Simulation summary

compound & system & method & remark & result \\
\hline
Langmuir–Hinshelwood step Si$_2$H$_6$* + F* → SiH$_3$SiH$_2$* + HF* on the (321) surface of Mo precovered with 10.8 F per nm² & lateral cell area: 1.11 nm² & harmonic transition-state theory on rev-vdW-DF2 & this method missed its lab check on clean surfaces' barriers; an adsorbed state may be short-lived; the barrier may be far too high, as the path may not begin at the reactant's lowest pose & log10 of the reverse rate coefficient in s⁻¹ per surface site at 300 °C, for unit coverages of the reacting species -0.7 \\
reaction Ru(EtCp)2* → Ru(cyclo[C(CH2CH2)CHCHCHCH])(EtCp)* + H* on Al/Ru-terminated RuAl(110) & - & harmonic transition-state theory on r2SCAN+rVV10//rev-vdW-DF2 & the same calculation in rev-vdW-DF2 missed its lab check on barriers; an adsorbate's ring lies on the surface, and has nearly left its metal; the slab's lower magnetic state isn't used & log10 of the reverse rate coefficient in s⁻¹ per surface site at 300 °C, for unit coverages of the reacting species -7.9 \\
reaction Cu(acac)* → Cu(CH3C(O)CHC(CH2)O)* + H* on Al/Cu-terminated θ-CuAl2(101) & acac: acetylacetonate & harmonic transition-state theory on RPBE//rev-vdW-DF2 & a lower minimum than the products' lies just after the saddle & log10 of the reverse rate coefficient in s⁻¹ per surface site at 300 °C, for unit coverages of the reacting species 4.9 \\
elementary step cyclo[C(CH$_2$CH$_3$)(SiI$_3$)CHCHCHCH]* → cyclo[C(CH$_2$CH$_3$)(SiI$_2$)CHCHCHCH]* + I* on the Co/Si-terminated CoSi$_2$(110) surface & - & harmonic transition-state theory on RPBE//rev-vdW-DF2 & further bonds break past the saddle & log10 of the reverse rate coefficient in s⁻¹ per surface site at 300 °C, for unit coverages of the reacting species 3.4; base-10 logarithm of the reactive sticking coefficient at 300 °C -10.4 \\
reaction HCOOH* → CHOH* + O* on Ru(10$\bar{1}$5) precovered with 1.2 DMBD per nm² & 1.69 nm² cell, dmbd: 2,3-dimethylbutadiene & harmonic transition-state theory on rev-vdW-DF2 & this method missed its lab check on clean surfaces' barriers & log10 of the reverse rate coefficient in s⁻¹ per surface site at 300 °C, for unit coverages of the reacting species -0.5 \\
Ir(CH$_2$CHCH$_2$)$_3$* → Ir(CH$_2$CHCH$_2$)$_2$(CH$_2$CCH$_2$)* + H* on Ir(111) precovered with 5.0 CH$_3$C/nm² & lateral cell area: 1.61 nm² & harmonic transition-state theory on RPBE//rev-vdW-DF2 & the barrier may be too low, as DFT didn't follow the whole path & log10 of the reverse rate coefficient in s⁻¹ per surface site at 300 °C, for unit coverages of the reacting species 9.9 \\
formation of H* and I* from HI* on Si-terminated tetragonal MoSi$_2$(112) precovered with 14.5 × 10¹⁴ O atoms/cm² & lateral cell area: 1.24 nm² & harmonic transition-state theory on r2SCAN+rVV10//rev-vdW-DF2 & the same calculation in rev-vdW-DF2 missed its lab check on clean surfaces' barriers; the surface itself rearranges; the layer rearranges into a lower form than its reference; the layer has a lower arrangement that the search missed; may include a further rebuilding of the surface & log10 of the reverse rate coefficient in s⁻¹ per surface site at 300 °C, for unit coverages of the reacting species -11.4 \\
reaction TiCp2* + H* → Ti(Cp)* + CpH* on Si-terminated C49-TiSi2(021) (axes a < c < b) & - & harmonic transition-state theory on optB88-vdW//rev-vdW-DF2 & the same calculation in rev-vdW-DF2 missed its lab check on barriers; the saddle is only one stage's, and another may be higher; DFT didn't follow the whole path & log10 of the reverse rate coefficient in s⁻¹ per surface site at 300 °C, for unit coverages of the reacting species -0.8 \\
reaction ScI* + H* → Sc* + HI* on Sc/Si-terminated ScSi(010) (axes c < a < b) & - & harmonic transition-state theory on optB88-vdW//rev-vdW-DF2 & the same calculation in rev-vdW-DF2 missed its lab check on barriers; the saddle is mainly another motion than the bond's breaking & log10 of the reverse rate coefficient in s⁻¹ per surface site at 300 °C, for unit coverages of the reacting species 12.9 \\
the reaction SiH2Cl2* → SiH2Cl* + Cl* on Si-terminated NbSi2(10-12) precovered with 7.8 CH3O per nm² & 1.53 nm² cell & harmonic transition-state theory on r2SCAN+rVV10//rev-vdW-DF2 & the same calculation in rev-vdW-DF2 missed its lab check on clean surfaces' barriers; the surface itself rearranges; the layer rearranges into a higher form than its reference, and a lower one may exist; only an estimate, as no saddle converged; further bonds break past the saddle & log10 of the reverse rate coefficient in s⁻¹ per surface site at 300 °C, for unit coverages of the reacting species 1.8; log10 γ (reaction probability per gas-phase collision with the surface, no blocking by the layer, 300 °C) -16.7 \\
SiH$_3$SiH$_2$SiH$_2$(a) → SiH$_3$SiH$_2$(a) + SiH$_2$(a), Ti$_5$Si$_3$(0001), Si/Ti termination & - & harmonic transition-state theory on optB88-vdW//rev-vdW-DF2 & the same calculation in rev-vdW-DF2 missed its lab check on barriers; the program warned about an electronic state; only an estimate, as no saddle converged & log10 of the reverse rate coefficient in s⁻¹ per surface site at 300 °C, for unit coverages of the reacting species -2.4 \\
the reaction Al(hfac)(CH3)2* → Al(hfac)(CH3)* + CH3* on Rh(100) & hfac: hexafluoroacetylacetonate & harmonic transition-state theory on RPBE//rev-vdW-DF2 & - & log10 of the reverse rate coefficient in s⁻¹ per surface site at 300 °C, for unit coverages of the reacting species 3.8; base-10 logarithm of the reactive sticking coefficient at 300 °C -9.7 \\
reaction Si3H8* + F* → SiH3SiH2SiH2* + HF* on Si-terminated PtSi(011) (axes b < a < c) precovered with 5.1 F per nm² & lateral cell area: 1.58 nm² & harmonic transition-state theory on rev-vdW-DF2 & this method missed its lab check on clean surfaces' barriers & log10 of the reverse rate coefficient in s⁻¹ per surface site at 300 °C, for unit coverages of the reacting species 0.1 \\
splitting of H$_2$* into 2 H* on Si-terminated tetragonal WSi$_2$(112) with Cl precoverage of 9.6 per nm² & lateral cell area: 1.24 nm² & harmonic transition-state theory on RPBE//rev-vdW-DF2 & the surface itself rearranges; the layer rearranges into a lower form than its reference; the barrier may be far too high, as the path may not begin at the reactant's lowest pose; the saddle has no imaginary mode on a rigid slab; counts from the reactant's rearranged layer; the search may have missed a lower arrangement of the layer; may include a further rebuilding of the surface; DFT didn't follow the whole path & log10 of the reverse rate coefficient in s⁻¹ per surface site at 300 °C, for unit coverages of the reacting species 6.0 \\
dissociation step *Al(CH$_3$)F$_2$ → *AlF$_2$ + *CH$_3$ on the (111) facet of Pt & - & harmonic transition-state theory on rev-vdW-DF2 & this method missed its lab check on barriers & log10 of the reverse rate coefficient in s⁻¹ per surface site at 300 °C, for unit coverages of the reacting species 8.4; base-10 logarithm of the reactive sticking coefficient at 300 °C 0.0 \\
elementary step SiH$_3$CH$_3$* → SiH$_2$CH$_3$* + H* on δ-phase Ni$_2$Si(100) in the b < a < c axis setting (Ni termination) with Cl pre-adsorbed at 5.7 per nm² & lateral cell area: 1.05 nm² & harmonic transition-state theory on rev-vdW-DF2 & this method missed its lab check on clean surfaces' barriers; the layer rearranges into a higher form than its reference, and a lower one may exist; the saddle is mainly another motion than the bond's breaking & log10 of the reverse rate coefficient in s⁻¹ per surface site at 300 °C, for unit coverages of the reacting species 8.6 \\
Ni(PF$_3$)$_3$(ads) → Ni(PF$_3$)$_2$(ads) + PF$_3$(ads) on Ni$_2$Al$_3$(10$\bar{1}$1) with Al termination & - & harmonic transition-state theory on RPBE//rev-vdW-DF2 & an adsorbate has partly split; no saddle was found on the path & log10 of the reverse rate coefficient in s⁻¹ per surface site at 300 °C, for unit coverages of the reacting species -4.6 \\
the reaction Si3H8* → SiH3SiHSiH3* + H* on Ru/Si-terminated CsCl-type RuSi(110) precovered with 12.3 O per nm² & 0.97 nm² cell & harmonic transition-state theory on r2SCAN+rVV10//rev-vdW-DF2 & the same calculation in rev-vdW-DF2 missed its lab check on clean surfaces' barriers; the surface itself rearranges; an adsorbed state may be short-lived; the layer rearranges into a lower form than its reference; the layer has a lower arrangement that the search missed; the barrier may be too high, as the path starts above the reactants' lowest state; counts from the reactant's rearranged layer; the top may be too high, as its layer is in a higher form than the reactant's; the search may have missed a lower arrangement of the layer; may include a further rebuilding of the surface; a lower path, on which other bonds change too, may exist & log10 of the reverse rate coefficient in s⁻¹ per surface site at 300 °C, for unit coverages of the reacting species 1.8 \\